{"compound": "chalcopyrite CuGaTe2", "space_group": "I-42d", "system": "(110) surface", "method": "HSE06, as a correction to r2SCAN+rVV10", "HSE06-calculated ionization energy (IE) [eV]": 5.14, "electron affinity χ of the lowest-energy surface calculated with HSE06 [eV]": 3.76}
{"compound": "ditungsten trinitride", "space_group": "Cm, #8", "system": "beryllium interstitial", "method": "r²SCAN", "binding energy E_b of one inserted Be atom [eV]": 0.57, "V(host + one Be atom) − V(host) [Å3]": 3.7, "net spin moment change of the simulation cell after inserting one beryllium atom [μB]": 1.48}
{"compound": "Rh5Ti3", "space_group": "Pbam, #55", "system": "neutral rhodium-site vacancy, Rh-rich", "method": "r²SCAN", "E_form [eV]": 2.03}
{"compound": "ScMn2O6", "space_group": "P-31m, #162", "method": "r²SCAN", "largest atomic magnetic moment [μB]": 2.31, "saturation magnetization [T]": 0.64, "absolute value of the spin polarization at E_F [%]": 100, "energy advantage of parallel spin alignment over the best alternative arrangement [meV per magnetic atom]": 23}
{"compound": "W2CoYO8", "space_group": "Pc, #7", "method": "r2SCAN+U", "largest atomic magnetic moment [μB]": 2.57, "saturation magnetization [T]": 0.24}
{"compound": "K3Pt4Tl4", "space_group": "I-43m", "method": "r2SCAN+rVV10", "magnetization M [μB/atom]": 0.00}
{"compound": "CuBe2GaTe4", "space_group": "I-42m", "method": "r2SCAN+rVV10", "ρ_calc [g/cm3]": 5.58, "energy above the convex hull of competing phases [meV atom⁻¹]": 18, "cohesive energy (E_coh) [eV atom⁻¹]": 3.49}
{"compound": "FeMgGe2O6", "space_group": "C2/c, #15", "system": "ion: Cu, by: interstitial, directions: 1", "method": "r2SCAN+U (on a learned potential's structures, which DFT didn't relax again where its forces were small, with any size correction from that potential's own relaxations)", "interstitial Cu migration barrier along the lowest-energy path [eV]": 0.877}
{"compound": "In3Sr5", "space_group": "I4/mcm, #140", "method": "revTPSS", "formation enthalpy [eV atom⁻¹]": -0.34}
{"compound": "Sn2Fe5B", "space_group": "I4/mcm, #140", "method": "r²SCAN", "computed energy gap [eV]": 0.00}
{"compound": "ScCu2YTe4", "space_group": "P2/m, #10", "method": "r2SCAN+rVV10", "ρ_calc [g/cm3]": 5.96, "energy above the convex hull of competing phases [meV atom⁻¹]": 30, "cohesive energy (E_coh) [eV atom⁻¹]": 4.31}
{"compound": "barium monosilicide", "space_group": "Cmcm, #63", "method": "r2SCAN+rVV10, for its lowest face", "E_surf [J/m²]": 0.40, "electron work function [eV]": 1.74}
{"compound": "ZrTe2S", "space_group": "P21/m", "system": "(100) surface", "method": "rev-vdW-DF2", "workfunction [eV]": 4.72}
{"compound": "Gd2S3-type yttrium(III) oxide", "system": "substitutional strontium impurity at the yttrium site", "method": "the study of a defect (r2SCAN, against HSE06's band edges)", "E_form (mid-gap Fermi level, growth conditions favoring the defect) [eV]": 0.57}
{"compound": "NiZrGe", "space_group": "Pnma, #62", "method": "r²SCAN", "ρ_calc [g/cm3]": 7.93, "energy above the convex hull of competing phases [meV atom⁻¹]": 33, "cohesive energy (E_coh) [eV atom⁻¹]": 5.56, "D(E_F) [per eV per atom]": 0.17}
{"compound": "Nb4TaC4", "space_group": "I4/m, #87", "system": "B as a dilute alloying solute", "method": "GGA-PBEsol", "enthalpy of solution of B substituting for C [eV]": -0.68, "enthalpy of solution of B substituting for C at the solubility limit [eV]": 0.55, "B_C defect relaxation volume ΔV_rel [Å3]": 2.3}